{"compound": "ScInN₂", "space_group": "P4/mmm, #123", "system": "+1% strain along the [110] axis, no transverse cell relaxation", "method": "DFT-r2SCAN", "mean distance to the nearest neighbour [Å]": 2.290, "shortest distance from Sc to its first shell of neighbours [Å]": 2.290, "longest distance from Sc to its first shell of neighbours [Å]": 2.313}